the reaction cyclo[CH(CH2CH3)CH2CH2CH2CH2]* → cyclo[C(CH2CH3)CH2CH2CH2CH2]* + H* on Ru(10-15) by RPBE//rev-vdW-DF2 (remark: not checked against measurements) => reaction energy E_rxn, non-interacting separate adsorbates -0.06 eV
amorphous SiO2 with 4.1 OH per nm², reaction [C5H9O2]* + Mo(CO)6 → [C5H9O2]Mo(CO)5* + CO at a full inhibitor layer of pivalic acid (bound by tBuCOOH + OH* → C5H9O2* + H2O; 2.8 per nm²), less one molecule per cell,, 1.45 nm² cell by optB88-vdW//r²SCAN+rVV10 (remark: not checked against measurements; one patch of a glass that a learned potential made; the slab has a lower form) => energy of the adsorbed products relative to the separated reactants 0.06 eV
a-Si3N4 with 4.3 NH2/nm² and 4.3 NH/nm², reaction N-H* + AlHMe2 → N-AlMe2* + H2 (AlHMe2 = hydridodimethylaluminium), 1.16 nm² cell by optB88-vdW//r²SCAN+rVV10 (remark: not checked against measurements; its edge-sharing tetrahedra may be unusually reactive; one patch of a glass that a learned potential made; the slab has a lower form) => ΔE, separated reactants → separated products -2.04 eV
CH3Cl* dissociation to CH3* + Cl* at the (111) surface of molybdenum by RPBE//rev-vdW-DF2 (remark: not checked against measurements) => reaction energy E_rxn, non-interacting separate adsorbates -2.04 eV
pristine Ir(111) surface, reaction AlHMe2 → AlMe2* + H* (dissociative adsorption), 1.02 nm² cell by RPBE//r²SCAN+rVV10 (remark: not checked against measurements) => ΔE_rxn from the separated reactants to the product, at the most favourable site found -2.07 eV
reaction Rh(acac)(CO)2* + H* → Rh(CO)2* + Hacac* on Rh(111), Hacac: acetylacetone (enol), acac: acetylacetonate by r²SCAN+rVV10//rev-vdW-DF2 (remark: this method puts whole depositions too far uphill; the slab's lower magnetic state isn't used) => reaction energy E_rxn, non-interacting separate adsorbates 0.31 eV
a-HfO2 slab with 6.7 surface OH per nm², reaction Hf(NMe2)4 → HfC8H24N4(H)* (in which the surface's O-H bond parts, with what it took from the surface in brackets; Hf(NMe2)4 = tetrakis(dimethylamido)hafnium) at a full inhibitor layer of methoxytrimethylsilane (bound by SiMe3(OMe) + H* → SiC3H9* + CH4O; 2.5 per nm²), less one molecule per cell,, 1.19 nm² cell by r²SCAN+rVV10 (remark: not checked against measurements; one patch of a glass that a learned potential made) => energy of the adsorbed products relative to the separated reactants -1.35 eV
the reaction SiBr2* → SiBr* + Br* on Si-terminated C54-TiSi2(111) precovered with 17.6 Si per nm², 1.36 nm² cell by RPBE//rev-vdW-DF2 (remark: not checked against measurements; the surface itself rearranges; the layer rearranges into a lower form than its reference; the layer has a lower arrangement that the search missed; the search may have missed a lower arrangement of the layer) => reaction energy E_rxn, non-interacting separate adsorbates -0.16 eV